First-principles data

| formula | space group | case | theory | remark | result |
|---|---|---|---|---|---|
| MgZnGe<sub>2</sub>P<sub>4</sub> | I-4, no. 82 | - | DFT (r2SCAN) | - | elastic modulus C<sub>44</sub> 57.30 GPa; highest Gamma-point phonon wavenumber of the calculated cell 407.2 cm^-1; VRH Poisson's ratio 0.266; polycrystalline P-wave velocity 6.181 km/s; transverse elastic wave velocity in the polycrystal 3.487 km/s; Debye temperature from elastic wave velocities 418.6 K |
| LaTiSb<sub>2</sub> | P4/nmm, no. 129 | (1 0 1) face, t<sub>film</sub> = 11.9 Å | HSEsol | - | calculated E<sub>g</sub> 0.00 eV |
| LaScZn4 | F-43m | Zr substituting for Sc, 1 in 4 | DFT-PBEsol | - | lattice constant a 7.579 angstrom; mean distance between the dopant and its 16 nearest neighbours 3.169 angstrom; relative change in volume per atom -0.256 % |
| In<sub>3</sub>Ga<sub>3</sub>P<sub>2</sub>Sb<sub>3</sub>As | P1, no. 1 | - | MACE-MPA-0+D3(BJ) (machine-learned potential) | - | Hill-averaged shear modulus G<sub>H</sub> 24.31 GPa; E<sub>VRH</sub> 64.03 GPa; highest Gamma-point phonon wavenumber of the calculated cell 315.8 cm^-1; alloy formation enthalpy from the C222 parent compounds In<sub>3</sub>Ga<sub>3</sub>P<sub>2</sub>Sb<sub>4</sub> and In<sub>3</sub>Ga<sub>3</sub>P<sub>2</sub>As<sub>4</sub> 5.423 meV atom⁻¹; VRH Poisson's ratio 0.317; estimated Vickers hardness (empirical correlation) 3.671 GPa |
| Pt3Ag | R-3m | (11-20) surface, 8.3 Å film | DFT (r2SCAN) | - | average nearest-neighbor distance 2.674 angstrom; distance between the top and bottom atomic planes of the slab 7.225 angstrom; smallest interatomic separation 2.622 angstrom |
| TaWCo<sub>4</sub> | P-3m1, no. 164 | (10-10) face, t<sub>film</sub> = 8.1 Å | DFT-PBEsol | - | specific surface energy 3.20 J/m^2 |
| CuPdAu<sub>10</sub> | C2/m, no. 12 | - | DFT-PBEsol | - | ρ<sub>calc</sub> 18.14 g cm⁻³; avg. distance from Pd to its 12 NNs 2.837 angstrom; avg. distance from Cu to its 12 NNs 2.824 angstrom |
| MgY<sub>2</sub>Pd<sub>3</sub>Al<sub>4</sub> | P-4m2, no. 115 | Pd-site Pt (8-fold site), 1 out of 12 | MS-PBEl | - | density of states N(E) averaged over approximately E<sub>F</sub> ± 0.4 eV 0.565 states/eV per atom |
| YScNb2O8 | C2 | - | DFT (r2SCAN) | - | calculated maximum gap around the Fermi energy 3.849 eV; calculated highest occupied to lowest unoccupied eigenvalue gap 3.849 eV |
| MgCu2O3 | Pmmn | F substituting for O (5-fold site), 16.7% F | hybrid DFT (HSE06) | - | density of states N(E) averaged over approximately E<sub>F</sub> ± 0.4 eV 0.257 states/eV per atom |
| BaRu2Ge2 | Fddd | (010) surface, 13.1 Å film | r²SCAN+SOC | doubtful: it includes the strain energy of another functional's geometry | specific surface energy 1.57 J/m^2 |
| ZrNiAuAl | P-6m2, no. 187 | neutral vacancy on the Au sublattice, supercell of 32 atoms | r²SCAN+SOC | - | density of states N(E) averaged over approximately E<sub>F</sub> ± 0.4 eV 0.486 states/eV per atom |
| Ba4IrCuZn2 | P-6m2 | (11-20) surface, 4.4 Å film | PET-OMat-S (machine-learned potential) | - | specific surface energy 0.37 J/m^2 |
| Pd<sub>3</sub>AuBi<sub>6</sub>Sb<sub>2</sub> | R-3, no. 148 | - | DFT-PBEsol | without LO-TO splitting | ω<sub>max</sub>(Γ) 173 cm^-1 |
| Sr<sub>2</sub>CuO<sub>2</sub>ClI | I4mm, no. 107 | - | BEEF-vdW | - | density of states N(E) averaged over approximately E<sub>F</sub> ± 0.2 eV 0.129 states/eV per atom |
| MgScRhPd | F-43m, no. 216 | (1 1 0) face, t<sub>film</sub> = 11.2 Å | r²SCAN+SOC | - | specific surface energy 1.48 J/m^2 |
| beta-W-type Nb<sub>3</sub>In | - | In-site Hf, 1 out of 8 | hybrid DFT (HSE06) | - | energy of substitution -0.23 eV |
| Ta<sub>2</sub>NbW<sub>3</sub>C<sub>6</sub> | Cm, no. 8 | - | GAM | - | density of states N(E) averaged over approximately E<sub>F</sub> ± 0.4 eV 0.545 states/eV per atom |
| CsBrF6 | R-3m | - | PBEsol+D3 | doubtful: it includes the strain energy of another functional's geometry | formation energy -1.74 eV per atom |
| CaZnGe | P-62m, no. 189 | (10-10) face, t<sub>film</sub> = 6.0 Å | DFT (r2SCAN) | - | average nearest-neighbor distance 2.732 angstrom; distance between the top and bottom atomic planes of the slab 5.254 angstrom; smallest interatomic separation 2.556 angstrom |
| Ba<sub>5</sub>P<sub>4</sub> | Cmce, no. 64 | (0 0 1) face, t<sub>film</sub> = 4.2 Å | mBEEF | doubtful: it includes the strain energy of another functional's geometry | specific surface energy 0.45 J/m^2 |
| Zr2O | P42/mnm | - | r²SCAN+D3(BJ)-ATM | - | density of states N(E) averaged over approximately E<sub>F</sub> ± 0.2 eV 0.457 states/eV per atom |
| MgAl<sub>2</sub>GeO<sub>6</sub> | C2/c, no. 15 | (1 0 0) face, t<sub>film</sub> = 7.9 Å | DFT-PBEsol | - | electron affinity (EA) 4.21 eV |
| Fe<sub>3</sub>Ni<sub>5</sub> | Cmmm, no. 65 | Ni-site Zn (site 2 of 3), 1 out of 20 | DFT (r2SCAN) | doubtful: it includes the strain energy of another functional's geometry | energy of substitution 0.29 eV |